Task: estimate the r2SCAN+rVV10 result for Y4PtPTe2 in P2/m.
Answer: elastic constant C44 51.4 GPa, elastic constant C55 45.2 GPa, elastic constant C66 37.6 GPa, elastic constant C15 -13.7 GPa, elastic constant C25 17.4 GPa and elastic constant C35 2.0 GPa

Task: estimate the HSE06 result for ZrRu2 in Fd-3m.
Answer: calculated VBM–CBM gap 0.00 eV
Measurements on ZrRu2 (C14, P63/mmc) find a band gap of 0 eV (a metal, no gap).

Q: What does r2SCAN give for Ga6ZnAg8 in R-3, No. 148?
A: The absorption cross section per unit volume of a small sphere in water from 400 to 700 nm is 12 μm²/μm³ and the absorption cross section per unit volume of a small sphere in water from 700 to 1350 nm is 2.9 μm²/μm³.

Q: What does r2SCAN give for In2Au2Mg2Ca in R-3m, No. 166?
A: The enthalpy of formation is -0.53 eV/atom.

Task: estimate the r2SCAN result for Ga3AgPd4Sr2 in P-4m2, No. 115.
Answer: spectral reflectance R(λ) at 450 nm 48 %, spectral reflectance R(λ) at 550 nm 62 %, spectral reflectance R(λ) at 633 nm 68 % and spectral reflectance R(λ) at 650 nm 69 %

Q: What does r2SCAN give for Bi2PbK7B15O30 in R32, No. 155?
A: The energy separation between the two highest valence bands is 0.19 eV.

Q: What does r2SCAN give for ZrMn3Pt12 in P4/mmm?
A: The mean atoms-in-molecules (AIM) charge on Zr is 1.95 e, the mean atoms-in-molecules (AIM) charge on Mn is 1.12 e and the mean atoms-in-molecules (AIM) charge on Pt is -0.44 e.

Task: estimate the HSE06 result for GaLa3I3 in I4132, No. 214.
Answer: calculated VBM–CBM gap 0.00 eV

Q: What does r2SCAN+rVV10 give for Pd2FrS3 in R-3m, No. 166?
A: The average volume per atom is 25.4 Å³ per atom.

Q: What does r2SCAN give for GaIrMnV in I-4m2, No. 119?
A: The local magnetic moment on V is -1.46 μB, the local magnetic moment on Mn is 3.25 μB, the local magnetic moment on Ir is 0.18 μB and the local magnetic moment on Ga is -0.04 μB.

Q: What does r2SCAN give for Heusler PbPd2Sc?
A: The PDOS(EF) of scandium 3d orbitals per eV per atom of Sc is 0.60, the PDOS(EF) of palladium 4d orbitals per eV per atom of Pd is 0.24, the PDOS(EF) of lead 6s orbitals per eV per atom of Pb is 0.044 and the PDOS(EF) of lead 6p orbitals per eV per atom of Pb is 0.49.

Q: What does r2SCAN shifted to the HSE06 gap give for DyCuTe2O6Cl in P21/c, No. 14?
A: The principal refractive index at 589 nm (axis inclined 3° to c) is 1.86, the nb(589 nm) is 1.96 and the refractive index at 589 nm nearly normal to the bc plane is 2.04.